Relaxed structures from a DFT study of a free-standing (10-10) film of 6 cation layers cut from wurtzite (P63mc) AlN; 3×2 cell, bare, doped with 1 In for Al per 92 Å² cell

They can include metastable forms, forms that only their symmetry keeps from distorting, and reference structures, such as a clean host or a free molecule. Many lattices were held, and may come from another functional. Learned potentials proposed many of the starting structures, and made any amorphous part.

A film (71 Al, 1 In and 72 N atoms), relaxed in r2SCAN+rVV10:
144
Lattice="9.3051 0 0 0 9.939 0 0 0 28.4" pbc="T T F"
N 0.003 1.855 6.996
N 3.105 1.855 6.996
N 6.207 1.855 6.996
N 0.003 6.824 6.996
N 3.105 6.824 6.996
N 6.206 6.824 6.996
Al 0.003 0.106 7.2
Al 3.105 0.105 7.2
Al 6.206 0.105 7.2
Al 0.003 5.075 7.201
Al 3.105 5.074 7.201
Al 6.206 5.074 7.2
Al 1.554 2.436 7.763
Al 4.656 2.436 7.763
Al 7.757 2.436 7.764
N 1.554 4.333 7.84
N 4.656 4.333 7.84
N 7.757 4.333 7.841
Al 1.554 7.405 7.763
Al 4.656 7.405 7.762
Al 7.757 7.406 7.763
N 1.554 9.303 7.839
N 4.656 9.303 7.839
N 7.757 9.303 7.839
N 1.554 1.875 9.637
N 4.656 1.875 9.637
N 7.757 1.875 9.637
N 1.554 6.844 9.637
N 4.656 6.844 9.637
N 7.757 6.844 9.637
Al 1.553 4.959 9.676
Al 4.655 4.959 9.676
Al 7.757 4.959 9.676
Al 1.553 9.929 9.674
Al 4.655 9.929 9.675
Al 7.757 9.929 9.675
Al 0.003 2.451 10.516
Al 3.105 2.451 10.516
Al 6.206 2.451 10.517
N 0.003 4.354 10.534
N 3.104 4.354 10.533
N 6.206 4.354 10.534
Al 0.003 7.421 10.516
Al 3.104 7.421 10.516
Al 6.206 7.421 10.516
N 0.003 9.324 10.532
N 3.104 9.324 10.531
N 6.206 9.324 10.532
N 0.003 1.872 12.32
N 3.104 1.871 12.32
N 6.205 1.872 12.321
Al 0.003 4.946 12.331
Al 3.104 4.947 12.33
Al 6.206 4.946 12.331
N 0.003 6.841 12.32
N 3.104 6.841 12.32
N 6.205 6.841 12.32
Al 0.003 9.916 12.328
Al 3.104 9.916 12.328
Al 6.206 9.916 12.328
Al 1.554 2.457 13.212
Al 4.654 2.458 13.212
Al 7.756 2.458 13.211
N 1.554 4.355 13.22
N 4.654 4.355 13.22
N 7.757 4.355 13.22
Al 1.554 7.427 13.211
Al 4.655 7.428 13.211
Al 7.757 7.427 13.211
N 1.553 9.325 13.216
N 4.655 9.325 13.216
N 7.757 9.325 13.216
N 1.555 1.87 15.005
N 4.653 1.87 15.005
N 7.756 1.871 15.004
Al 1.554 4.942 15.014
Al 4.653 4.942 15.014
Al 7.756 4.942 15.015
N 1.554 6.839 15.005
N 4.654 6.839 15.005
N 7.757 6.838 15.003
Al 1.554 9.912 15.01
Al 4.655 9.912 15.01
Al 7.757 9.912 15.009
Al 0.004 2.461 15.892
Al 3.104 2.46 15.9
Al 6.204 2.461 15.892
N 0.004 4.356 15.908
N 3.104 4.355 15.912
N 6.203 4.356 15.908
Al 0.002 7.43 15.891
Al 3.104 7.431 15.892
Al 6.206 7.429 15.891
N 0.002 9.325 15.901
N 3.104 9.326 15.902
N 6.207 9.324 15.9
N 0.006 1.872 17.684
N 3.104 1.87 17.697
N 6.202 1.872 17.684
Al 0.005 4.931 17.713
Al 3.103 4.934 17.718
Al 6.202 4.931 17.713
N 0.001 6.834 17.685
N 3.104 6.836 17.688
N 6.206 6.834 17.685
Al 0.002 9.909 17.704
Al 3.104 9.908 17.707
Al 6.206 9.909 17.704
Al 7.757 2.466 18.536
Al 1.551 7.448 18.537
Al 4.656 7.448 18.537
Al 7.757 7.443 18.54
Al 1.557 2.468 18.566
Al 4.65 2.468 18.566
N 1.558 4.358 18.612
N 4.649 4.358 18.612
N 7.756 4.353 18.592
N 1.552 9.326 18.578
N 4.657 9.325 18.578
N 7.757 9.329 18.587
N 1.458 1.803 20.355
N 4.749 1.803 20.355
N 7.756 1.842 20.368
N 1.54 6.846 20.364
N 4.667 6.846 20.364
N 7.756 6.81 20.373
Al 7.756 4.922 20.46
Al 1.533 4.961 20.467
Al 4.673 4.961 20.466
Al 1.535 9.868 20.453
Al 4.673 9.867 20.453
Al 7.757 9.887 20.466
Al 6.236 2.596 21.01
Al 9.276 2.596 21.01
Al 3.104 7.537 21.04
Al 6.217 7.557 21.022
Al 9.296 7.556 21.021
N 0 4.343 21.242
N 6.206 4.343 21.242
N 3.104 9.307 21.225
N 6.216 9.297 21.246
N 9.298 9.297 21.246
N 3.103 4.601 21.347
In 3.104 2.567 21.404

A film (71 Al, 1 In and 72 N atoms), relaxed in r2SCAN+rVV10:
144
Lattice="9.3051 0 0 0 9.939 0 0 0 28.3" pbc="T T F"
N 0.001 1.844 7.008
N 3.104 1.844 7.008
N 6.205 1.845 7.008
N 0.001 6.814 7.004
N 3.104 6.814 7.005
N 6.206 6.813 7.004
Al 0.001 0.095 7.212
Al 3.103 0.095 7.212
Al 6.205 0.095 7.211
Al 0.001 5.064 7.211
Al 3.103 5.064 7.211
Al 6.206 5.064 7.211
Al 1.552 2.426 7.775
Al 4.654 2.427 7.775
Al 7.756 2.426 7.775
Al 1.552 7.395 7.771
Al 4.655 7.396 7.771
Al 7.756 7.395 7.772
N 1.552 4.323 7.85
N 4.655 4.323 7.85
N 7.756 4.323 7.852
N 1.552 9.293 7.851
N 4.655 9.293 7.851
N 7.756 9.293 7.852
N 1.552 1.865 9.649
N 4.655 1.865 9.649
N 7.756 1.865 9.65
N 1.551 6.835 9.645
N 4.656 6.835 9.645
N 7.756 6.834 9.646
Al 1.552 4.949 9.685
Al 4.655 4.95 9.685
Al 7.756 4.949 9.687
Al 1.552 9.919 9.686
Al 4.655 9.92 9.686
Al 7.756 9.919 9.687
Al 0.001 2.442 10.529
Al 3.103 2.442 10.527
Al 6.205 2.442 10.529
N 0.002 4.345 10.545
N 3.103 4.345 10.542
N 6.205 4.345 10.545
Al 0.001 7.412 10.526
Al 3.103 7.412 10.519
Al 6.206 7.412 10.526
N 0.001 9.315 10.545
N 3.103 9.315 10.542
N 6.205 9.315 10.545
N 0.001 1.863 12.334
N 3.103 1.863 12.331
N 6.206 1.863 12.334
Al 0.002 4.938 12.342
Al 3.103 4.938 12.338
Al 6.204 4.938 12.342
N 0.001 6.833 12.331
N 3.103 6.832 12.318
N 6.206 6.833 12.331
Al 0.001 9.908 12.342
Al 3.103 9.908 12.339
Al 6.206 9.908 12.342
Al 1.553 2.449 13.225
Al 4.653 2.449 13.224
Al 7.756 2.45 13.227
N 1.554 4.346 13.229
N 4.652 4.346 13.229
N 7.756 4.349 13.231
Al 1.558 7.419 13.212
Al 4.649 7.419 13.212
Al 7.756 7.418 13.224
N 1.553 9.317 13.229
N 4.654 9.317 13.229
N 7.756 9.316 13.234
N 1.555 1.86 15.019
N 4.651 1.86 15.019
N 7.756 1.858 15.021
Al 1.554 4.936 15.023
Al 4.652 4.936 15.023
Al 7.756 4.936 15.027
N 1.565 6.832 14.997
N 4.641 6.832 14.997
N 7.756 6.837 15.024
Al 1.555 9.902 15.024
Al 4.651 9.903 15.024
Al 7.756 9.901 15.03
Al 0.003 2.457 15.902
Al 3.103 2.455 15.912
Al 6.203 2.457 15.901
N 0.002 4.34 15.909
N 6.204 4.341 15.909
N 3.103 4.351 15.927
Al 0.024 7.422 15.887
Al 3.103 7.417 15.911
Al 6.182 7.422 15.887
N 0.003 9.321 15.928
N 3.103 9.314 15.92
N 6.203 9.321 15.928
N 0.145 6.765 17.631
N 6.061 6.765 17.631
Al 0.016 0.009 17.72
Al 6.189 0.01 17.72
N 0.01 1.904 17.707
N 3.103 1.855 17.706
N 6.195 1.905 17.707
Al 0.025 4.891 17.722
Al 3.103 4.932 17.737
Al 6.181 4.892 17.722
N 3.103 6.833 17.717
Al 3.103 9.895 17.722
Al 1.565 2.467 18.577
Al 4.642 2.469 18.577
Al 7.756 2.48 18.588
N 1.565 4.34 18.629
N 4.641 4.341 18.629
N 7.755 4.39 18.642
Al 1.574 7.438 18.579
Al 4.632 7.438 18.58
In 7.755 7.413 18.647
N 1.548 9.325 18.607
N 4.658 9.325 18.608
N 7.755 9.522 18.627
N 1.564 1.831 20.405
N 4.642 1.831 20.406
N 7.755 1.868 20.432
N 1.536 6.811 20.426
N 4.669 6.811 20.427
Al 1.548 4.906 20.499
Al 4.657 4.907 20.5
Al 1.558 9.878 20.478
Al 4.648 9.879 20.478
Al 7.755 9.924 20.512
Al 7.755 4.876 20.589
N 7.755 6.752 20.734
Al 0.019 2.558 21.068
Al 3.103 2.588 21.052
Al 6.187 2.558 21.069
Al 3.102 7.534 21.054
Al 0.023 7.561 21.166
Al 6.182 7.562 21.167
N 3.103 9.283 21.25
N 0.025 4.297 21.295
N 3.103 4.336 21.267
N 6.18 4.297 21.296
N 0.004 9.322 21.261
N 6.201 9.322 21.261

A film (71 Al, 1 In and 72 N atoms), relaxed in r2SCAN+rVV10:
144
Lattice="9.3051 0 0 0 9.939 0 0 0 28.3" pbc="T T F"
N 3.098 1.853 6.976
N 6.199 1.852 6.978
N 9.299 1.852 6.976
N 3.098 6.824 6.977
N 6.199 6.824 6.98
N 9.3 6.824 6.977
Al 3.098 0.104 7.182
Al 6.198 0.103 7.185
Al 9.3 0.104 7.183
Al 3.098 5.074 7.177
Al 6.199 5.074 7.181
Al 9.299 5.074 7.177
Al 1.546 2.435 7.74
Al 4.648 2.435 7.744
Al 7.75 2.435 7.744
Al 1.546 7.405 7.744
Al 4.648 7.405 7.747
Al 7.75 7.405 7.747
N 1.546 4.332 7.812
N 4.647 4.332 7.818
N 7.75 4.332 7.818
N 1.546 9.302 7.821
N 4.648 9.302 7.824
N 7.749 9.302 7.825
N 1.546 1.873 9.615
N 4.648 1.874 9.62
N 7.75 1.874 9.62
Al 1.546 4.959 9.645
N 1.546 6.844 9.617
N 4.647 6.844 9.621
N 7.75 6.844 9.621
Al 4.647 4.958 9.654
Al 7.751 4.958 9.654
Al 1.546 9.928 9.656
Al 4.648 9.928 9.659
Al 7.75 9.928 9.659
Al 3.095 2.45 10.496
Al 6.199 2.451 10.499
Al 9.302 2.45 10.496
N 0 4.354 10.506
N 3.092 4.354 10.505
N 6.199 4.353 10.509
Al 3.095 7.421 10.499
Al 6.198 7.42 10.501
Al 9.302 7.421 10.499
N 3.096 9.323 10.516
N 6.199 9.324 10.518
N 9.301 9.323 10.516
N 3.093 1.869 12.3
N 6.199 1.873 12.307
N 9.304 1.869 12.301
Al 0.004 4.948 12.299
Al 3.088 4.947 12.299
Al 6.199 4.944 12.305
N 3.094 6.842 12.305
N 6.199 6.84 12.306
N 9.304 6.842 12.305
Al 3.095 9.915 12.312
Al 6.199 9.916 12.316
Al 9.303 9.915 12.313
Al 1.546 2.456 13.199
Al 4.642 2.459 13.193
Al 7.755 2.459 13.193
N 1.546 4.356 13.205
N 4.633 4.356 13.173
N 7.764 4.356 13.173
Al 1.546 7.427 13.203
Al 4.646 7.426 13.196
Al 7.751 7.426 13.196
N 1.546 9.325 13.208
N 4.646 9.322 13.201
N 7.752 9.322 13.201
N 1.546 1.874 14.995
N 4.631 1.863 14.986
N 7.767 1.863 14.986
Al 1.546 4.941 15.004
Al 4.633 4.942 14.96
Al 7.765 4.943 14.961
N 1.546 6.837 15
N 4.651 6.844 14.997
N 7.746 6.844 14.997
Al 1.546 9.912 15.003
Al 4.636 9.916 14.993
Al 7.762 9.916 14.993
N 6.199 4.294 15.716
Al 6.199 2.427 15.857
Al 3.095 2.463 15.891
Al 9.303 2.463 15.891
N 3.101 4.363 15.906
N 9.297 4.363 15.907
Al 3.098 7.427 15.892
Al 9.3 7.427 15.892
Al 6.199 7.482 15.869
N 3.095 9.321 15.899
N 9.303 9.321 15.899
N 6.199 9.369 15.883
N 0.012 1.86 17.682
N 3.08 1.86 17.681
N 6.199 1.897 17.694
Al 0.025 4.936 17.724
Al 3.067 4.936 17.724
In 6.198 4.931 17.725
N 3.102 6.844 17.695
N 9.296 6.843 17.695
N 6.199 7.05 17.694
Al 0.01 9.911 17.702
Al 3.083 9.91 17.702
Al 6.199 9.913 17.707
Al 4.618 2.425 18.579
Al 7.78 2.425 18.579
Al 1.546 2.479 18.559
N 1.546 4.361 18.62
Al 1.546 7.44 18.56
Al 4.626 7.508 18.567
Al 7.772 7.508 18.566
N 1.546 9.322 18.596
N 4.633 9.383 18.604
N 7.765 9.383 18.603
N 4.486 4.285 18.71
N 7.911 4.285 18.71
N 4.645 1.845 20.429
N 7.753 1.845 20.429
N 1.546 1.855 20.395
N 1.546 6.812 20.396
N 4.639 6.818 20.384
N 7.759 6.818 20.384
Al 1.546 4.916 20.511
Al 4.613 4.92 20.522
Al 7.785 4.92 20.522
Al 1.546 9.892 20.471
Al 4.645 9.895 20.492
Al 7.752 9.894 20.492
Al 6.199 2.606 21.039
Al 6.199 7.542 21.024
Al 0 7.556 21.043
Al 3.092 7.556 21.043
Al 0 2.598 21.06
Al 3.092 2.598 21.06
N 6.199 4.359 21.238
N 0 9.305 21.245
N 3.092 9.305 21.245
N 6.199 9.29 21.234
N 0.012 4.342 21.324
N 3.08 4.342 21.324

A film (71 Al, 1 In and 72 N atoms), relaxed in r2SCAN+rVV10:
144
Lattice="9.3051 0 0 0 9.939 0 0 0 28.3" pbc="T T F"
N 3.095 1.859 7.015
N 6.199 1.859 7.015
N 9.3 1.859 7.017
N 3.094 6.829 7.004
N 6.2 6.829 7.004
N 9.3 6.828 7.01
Al 3.095 0.11 7.218
Al 6.199 0.11 7.219
Al 9.299 0.11 7.22
Al 3.095 5.079 7.215
Al 6.199 5.079 7.215
Al 9.299 5.079 7.219
Al 1.545 2.441 7.784
Al 4.647 2.441 7.78
Al 7.749 2.441 7.784
Al 1.545 7.41 7.777
Al 4.647 7.41 7.767
Al 7.749 7.41 7.777
N 1.546 4.338 7.858
N 4.647 4.338 7.852
N 7.748 4.338 7.859
N 1.545 9.307 7.86
N 4.647 9.307 7.855
N 7.749 9.307 7.86
N 4.647 6.849 9.634
N 1.545 1.881 9.659
N 4.647 1.881 9.654
N 7.749 1.881 9.659
Al 1.546 4.965 9.693
Al 4.647 4.965 9.687
Al 7.748 4.964 9.694
N 7.749 6.85 9.651
N 1.545 6.85 9.651
Al 1.545 9.935 9.696
Al 4.647 9.936 9.691
Al 7.75 9.935 9.696
Al 3.098 2.457 10.536
Al 6.196 2.457 10.536
Al 9.3 2.458 10.539
N 3.099 4.359 10.549
N 6.195 4.359 10.549
Al 3.103 7.428 10.518
Al 6.192 7.428 10.518
Al 9.3 7.426 10.533
N 9.3 4.362 10.553
N 3.098 9.331 10.551
N 6.197 9.331 10.551
N 9.3 9.329 10.557
N 3.101 1.877 12.342
N 6.194 1.877 12.342
N 9.3 1.875 12.345
Al 3.1 4.956 12.345
Al 6.194 4.957 12.345
N 3.112 6.849 12.311
N 6.182 6.849 12.311
N 9.3 6.856 12.345
Al 3.101 9.923 12.35
Al 6.194 9.923 12.35
Al 9.3 4.958 12.351
Al 9.3 9.921 12.356
Al 1.549 2.471 13.226
Al 4.648 2.467 13.242
Al 7.746 2.471 13.226
N 1.547 4.357 13.226
N 4.647 4.367 13.249
N 7.747 4.357 13.226
Al 1.573 7.436 13.205
Al 4.647 7.431 13.233
Al 7.722 7.436 13.205
N 4.647 9.331 13.246
N 1.549 9.338 13.251
N 7.746 9.338 13.251
N 1.7 6.784 14.944
N 7.594 6.784 14.944
Al 1.565 0.038 15.033
Al 7.73 0.038 15.033
N 1.56 1.926 15.031
N 4.648 1.875 15.036
N 7.736 1.926 15.031
Al 1.573 4.915 15.029
Al 7.722 4.915 15.029
Al 4.648 4.957 15.047
N 4.647 6.851 15.034
Al 4.648 9.92 15.041
Al 3.11 2.475 15.938
Al 6.186 2.475 15.938
Al 9.3 2.478 15.936
Al 3.125 7.442 15.929
Al 6.17 7.443 15.929
In 9.3 7.438 15.95
N 3.093 9.341 15.94
N 6.203 9.341 15.939
N 9.3 9.549 15.947
N 3.111 4.357 15.954
N 6.184 4.357 15.954
N 9.3 4.396 15.95
N 3.1 1.874 17.734
N 6.197 1.874 17.733
N 3.093 6.854 17.739
N 6.203 6.854 17.739
Al 3.097 9.912 17.75
Al 6.2 9.912 17.749
Al 9.301 0.027 17.778
N 9.301 1.921 17.754
Al 3.099 4.946 17.755
Al 6.197 4.946 17.755
Al 9.301 4.91 17.798
N 9.301 6.786 17.95
Al 1.56 2.486 18.607
Al 4.648 2.486 18.596
Al 7.737 2.486 18.607
N 4.648 4.372 18.642
Al 4.648 7.449 18.607
N 1.545 9.341 18.638
N 4.648 9.333 18.631
N 7.751 9.342 18.637
N 1.566 4.36 18.654
N 7.731 4.36 18.654
Al 1.567 7.453 18.658
Al 7.73 7.453 18.658
N 1.548 1.852 20.438
N 4.648 1.855 20.426
N 7.748 1.852 20.438
N 4.648 6.825 20.448
Al 1.556 4.925 20.53
Al 4.649 4.923 20.521
Al 7.741 4.926 20.53
N 1.565 6.824 20.489
N 7.732 6.824 20.489
Al 1.547 9.896 20.517
Al 4.648 9.901 20.503
Al 7.749 9.897 20.517
Al 3.1 2.589 21.08
Al 6.196 2.589 21.08
Al 9.301 2.595 21.071
Al 3.11 7.572 21.112
Al 6.187 7.572 21.111
Al 9.301 7.558 21.095
N 3.103 4.336 21.296
N 6.194 4.336 21.296
N 9.301 4.344 21.28
N 3.103 9.324 21.284
N 6.194 9.324 21.283
N 9.301 9.311 21.279
